Computed values

Compound, System, Method, Remark, Standard-state Gibbs free energy change (25 °C) [kJ mol⁻¹]
"aqueous conversion of [Cu(C4H5NO4)(H2O)]⁻ (distorted T-shaped, singlet, ligand bound by 1 amine N and 1 carboxyl O) to [Cu(C4H6NO4)(OH)]⁻ (linear, singlet, ligand bound by 1 carboxyl O, protonated at amine N)", "balanced by liquid water; ligand, in any protonation state: iminodiacetate", LC-ωPBE-D3(BJ)/SMD//B3LYP-D4 with no outer waters, not checked against measurements, 15.4
"the aqueous conversion of [In(C2H5O7P2)(OH)(H2O)3]⁻ (octahedral, singlet, ligand bound by 2 phosphoryl O, protonated at alcohol O and phosphoryl O) to [In(C2H5O7P2)(OH)(H2O)2]⁻ (octahedral, singlet, ligand bound by 3 phosphoryl O, protonated at alcohol O and phosphoryl O)", "balanced by liquid water; ligand, in any protonation state: 1-hydroxyethane-1,1-diphosphonate", PBE0-D3(BJ)/SMD//B3LYP-D4 with no outer waters, not checked against measurements, 21.1
"aqueous conversion of [Cu(C3H5NO2S)(H2O)3] (square pyramidal, doublet, ligand bound by 1 amine N and 1 thiol S) to [Cu(C3H5NO2S)(H2O)2] (square planar, doublet, ligand bound by 1 amine N and 1 thiol S)", "balanced by liquid water; ligand, in any protonation state: L-cysteinate", ωB97M-V/SMD//B3LYP-D4 with no outer waters, not checked against measurements, 9.0
"aqueous conversion of [Ti(SO3)(OH)2(H2O)2] (distorted octahedral, singlet, ligand bound by 2 O) to [Ti(SO3)(OH)2(H2O)] (trigonal bipyramidal, singlet, ligand bound by 2 O)", "balanced by liquid water; ligand, in any protonation state: sulfite", r2SCAN-D4/SMD//B3LYP-D4 with no outer waters, not checked against measurements, 12.2
"aqueous conversion of [CdCl3(H2O)3]⁻ (distorted octahedral, singlet) to [CdCl3(H2O)2]⁻ (trigonal bipyramidal, singlet)", balanced by liquid water, ωB97M-V/SMD//B3LYP-D4 with no outer waters, not checked against measurements, -15.6
"[MoOCl2(H2O)3](aq) (distorted O_h, singlet) → [MoOCl2(H2O)2](aq) (TBP, singlet)", balanced by liquid water, LC-ωPBE-D3(BJ)/SMD//B3LYP-D4 with no outer waters, not checked against measurements, 4.6
"aqueous conversion of [VO2(C3H4O4)(H2O)3]⁺ (distorted octahedral, singlet, ligand bound by 1 carboxyl O, protonated at carboxyl O ×2) to [VO(C3H4O4)(OH)2(H2O)2]⁺ (octahedral, singlet, ligand bound by 1 carboxyl O, protonated at carboxyl O ×2)", "balanced by liquid water; ligand, in any protonation state: malonate", ωB97M-V/SMD//B3LYP-D4 with no outer waters, not checked against measurements, 7.8
"aqueous conversion of [Ce(HO2)(H2O)6]²⁺ (distorted square antiprismatic, doublet, ligand bound by 1 O and 1 OH, protonated at coordinated O) to [Ce(HO2)(H2O)5]²⁺ (capped trigonal prismatic, doublet, ligand bound by 1 O and 1 OH, protonated at coordinated O)", "balanced by liquid water; ligand, in any protonation state: peroxide", r2SCAN-D4/SMD//B3LYP-D4 with no outer waters, "not checked against measurements; Ce's f orbital was held fixed, which can move it by several kJ/mol", 14.4
"aqueous conversion of [CeF(H2O)7]²⁺ (distorted dodecahedral, doublet) to [CeF(H2O)8]²⁺ (tricapped trigonal prismatic, doublet)", balanced by liquid water, ωB97M-V/SMD//B3LYP-D4 with no outer waters, not checked against measurements, 4.0
"aqueous conversion of [Ru(C2H5O7P2)(OH)(H2O)3]⁻ (octahedral, doublet, ligand bound by 2 phosphoryl O, protonated at alcohol O and phosphoryl O) to [Ru(C2H6O7P2)(OH)2(H2O)2]⁻ (octahedral, doublet, ligand bound by 2 phosphoryl O, protonated at alcohol O and phosphoryl O ×2)", "balanced by liquid water; ligand, in any protonation state: 1-hydroxyethane-1,1-diphosphonate", ωB97M-V/SMD//B3LYP-D4 with no outer waters, not checked against measurements, 0.2
"aqueous conversion of [Ta(C3H2O4)(C3H3O4)(OH)2(H2O)] (distorted octahedral, singlet, ligand bound by 3 carboxyl O, protonated at carboxyl O) to [Ta(C3H2O4)(C3H3O4)(OH)2] (octahedral, singlet, ligand bound by 4 carboxyl O, protonated at carboxyl O)", "balanced by liquid water; ligand, in any protonation state: malonate", ωB97M-V/SMD//B3LYP-D4 with no outer waters, not checked against measurements, -13.2
"aqueous conversion of [Zn(C4H5NO4)(H2O)3] (octahedral, singlet, ligand bound by 1 amine N and 2 carboxyl O) to [Zn(C4H5NO4)(H2O)4] (octahedral, singlet, ligand bound by 1 amine N and 1 carboxyl O)", "balanced by liquid water; ligand, in any protonation state: iminodiacetate", ωB97M-V/SMD//B3LYP-D4 with no outer waters, not checked against measurements, 34.2
"aqueous conversion of [RuO2F3(H2O)]⁻ (octahedral, triplet) to [RuO2F3]⁻ (trigonal bipyramidal, triplet)", balanced by liquid water, ωB97M-V/SMD//B3LYP-D4 with 12 explicit outer waters and a learned potential's vibrations, not checked against measurements; unsure by about 10 kJ/mol, 16.0
"the aqueous conversion of [NbO(NH3)(OH)3(H2O)] (distorted octahedral, singlet) to [NbO(NH3)(OH)3] (trigonal bipyramidal, singlet)", balanced by liquid water, LC-ωPBE-D3(BJ)/SMD//B3LYP-D4 with no outer waters, not checked against measurements, -2.3
"the aqueous conversion of [In(C6H5O2)(H2O)5]²⁺ (octahedral, singlet, ligand bound by 1 phenolic O, protonated at phenolic O) to [In(C6H5O2)(H2O)6]²⁺ (pentagonal bipyramidal, singlet, ligand bound by 1 phenolic O, protonated at phenolic O)", "balanced by liquid water; ligand, in any protonation state: catecholate", LC-ωPBE-D3(BJ)/SMD//B3LYP-D4 with no outer waters, not checked against measurements, 28.1
"aqueous conversion of [Ni(C3H2O4)(OH)(H2O)3]⁻ (octahedral, triplet, ligand bound by 2 carboxyl O) to [Ni(C3H2O4)(OH)(H2O)4]⁻ (octahedral, triplet, ligand bound by 1 carboxyl O)", "balanced by liquid water; ligand, in any protonation state: malonate", LC-ωPBE-D3(BJ)/SMD//B3LYP-D4 with no outer waters, not checked against measurements, 16.1